* α-cristobalite SiO2(101) with 4.9 single silanols per nm², band of the Hf-O stretch of OH bonded to Hf (mixed with the Hf-O stretch of O bonded to Hf and Si; the lower in wavenumber of 2 such; one mode per cell) at the reacting site after the step Hf-O-H* + SiH(NMe2)3 → Hf-O-SiH(NMe2)2* + HNMe2 (earlier: HfCl4 binds at O-H and loses Cl as HCl, then H2O replaces the grafted group's Cl with OH, releasing HCl (three times)), 1.6 nm² cell: rev-vdW-DF2 (remark: the product may have lower forms) mean length of the bonds involved in the stretch 2.062 Å
* Ru(0001) with no preadsorbed species, band of the Ru-O stretch of O bonded to Mo and Ru (mixed with the Mo-Cl stretch of Cl bonded to Mo; one mode per cell) at the reacting site after the step MoO2Cl2 → MoOCl2* + O*, 1.0 nm² per periodic cell: rev-vdW-DF2 (remark: the product may have lower forms) mean length of the bonds involved in the stretch 2.110 Å
* hydroxylated hexagonal La₂O₃(0001) at a coverage of 10.0 OH per nm², band of the O-H stretch of OH bonded to two La (one mode per cell) at the reacting site after the step O-H* + MoO2Cl2 → O-MoO2Cl* + HCl, 1.2 nm² per periodic cell: DFT-PBEsol (remark: one of several forms of this termination; the product may have lower forms) mean length of the bonds involved in the stretch 0.971 Å
* W(110) with no preadsorbed species, band of the antisymmetric Mo-F stretch of F bonded to Mo and W (mixed with the W-F stretch of F bonded to Mo and W; 2 modes per cell) at the reacting site after the step MoF6 → MoF5* + F*, 1.1 nm² per periodic cell: rev-vdW-DF2 (remark: the product may have lower forms) mean length of the bonds involved in the stretch 2.043 Å
* hydroxylated m-ZrO₂(1̄11) with 4.5 bridging OH/nm², band of the O-H stretch of hydrogen-bonded OH bonded to two Zr (one mode per cell) at the reacting site before the step O-HfCl3* + H2O → O-HfCl2(OH)* + HCl (earlier: HfCl4 binds at O-H and loses Cl as HCl), 1.3 nm² per periodic cell: DFT-PBEsol mean length of the bonds involved in the stretch 0.985 Å
* clean (100) face of germanium with p(2×2)-ordered buckled dimers, band of the antisymmetric C-H stretch of CH2 bonded to C and N (the higher in wavenumber of 2 such; 2 modes per cell) at the reacting site after the step Hf(NEtMe)4 → Hf(NEtMe)3* + NEtMe*, 1.3 nm² per periodic cell: rev-vdW-DF2 (remark: the product may have lower forms) mean length of the bonds involved in the stretch 1.107 Å
* hydroxyl-covered (0001) face of alpha-Al₂O₃ with 15.3 bridged OH groups/nm², band of the antisymmetric Mo-O stretch of O bonded to two Al and Mo (mixed with the skeletal bend at Al bonded to six O; one mode per cell) at the reacting site before the step O-H* + (O)2MoF4* → (O)3MoF3* + HF (earlier: MoF6 binds at O-H and loses F as HF, then the grafted group loses F as HF to another O-H), 1.4 nm² per periodic cell: DFT-PBEsol mean length of the bonds involved in the stretch 1.849 Å
* bare bixbyite In₂O₃(111), band of the antisymmetric Mo-O stretch of O bonded to In and Mo (2 modes per cell) at the reacting site after the step MoO2Cl2 → MoO2Cl* + Cl*, 1.8 nm² per periodic cell: rev-vdW-DF2 (remark: other bonds also changed, which the equation doesn't show; the product may have lower forms) mean length of the bonds involved in the stretch 1.749 Å
* Mo(110) with no preadsorbed species, band of the C-C stretch of CH bonded to two C and Mo (mixed with the bend of CH bonded to two C and two Mo; the highest in wavenumber of 3 such; 2 modes per cell) at the reacting site after the step aniline → NHPh* + H* (aniline dissociates at a bond to H), 1.1 nm² per periodic cell: DFT-PBEsol (remark: the product may have lower forms) mean length of the bonds involved in the stretch 1.452 Å
* a-InGaZnO₄ with 6.9 surface OH sites per nm², band of the Al-Cl stretch of Cl bonded to Al (mixed with the Zn-O stretch of O bonded to Al and two Zn; one mode per cell) at the reacting site after the step O-H* + O-AlCl2* → (O)2AlCl* + HCl (earlier: AlCl3 monomer binds at O-H and loses Cl as HCl), 1.2 nm² per periodic cell: DFT-PBEsol (remark: one small patch, and a learned potential made the glass; other bonds also changed, which the equation doesn't show; the product may have lower forms) mean length of the bonds involved in the stretch 2.168 Å
* β-Si3N4(0001) with 6.0 NH2 and 6.0 NH per nm², band of the N-H stretch of weakly hydrogen-bonded NH bonded to two Si (3 modes per cell) at the reacting site before the step N-H* + HfBr4 → N-HfBr3* + HBr, 1.5 nm² cell: rev-vdW-DF2 mean length of the bonds involved in the stretch 1.032 Å
* Ir(111) with no preadsorbed species, band of the antisymmetric C-H stretch of CH3 bonded to Al and Ir (the higher in wavenumber of 2 such; one mode per cell) at the reacting site before the step Cl* + AlMe2* → AlMe2Cl (earlier: AlMe2Cl monomer dissociates at its bond to Cl), 1.0 nm² per periodic cell: rev-vdW-DF2 mean length of the bonds involved in the stretch 1.102 Å
* hydroxylated monoclinic HfO2(-111), with 2.3 terminal OH and 2.3 bridging OH per nm², band of the O-H stretch of OH bonded to Hf (one mode per cell) at the reacting site before the step O-H* + SiCl4 → O-SiCl3* + HCl, 1.3 nm² cell: r2SCAN+rVV10 mean length of the bonds involved in the stretch 0.961 Å, Cartesian spring constant between the bonded atoms along the internuclear axis 49.7 eV/Å²
* otherwise H-covered Si(110), band of the Si-H stretch of SiH bonded to three Si (the lower in wavenumber of 2 such; one mode per cell) at the reacting site after the step GaCl3(g) → GaCl2* + Cl* (at two bonded surface atoms (bare Si and bare Si)), 1.3 nm² cell: r2SCAN+rVV10 (remark: the product may have lower forms) mean length of the bonds involved in the stretch 1.498 Å, Cartesian spring constant between the bonded atoms along the internuclear axis 15.4 eV/Å²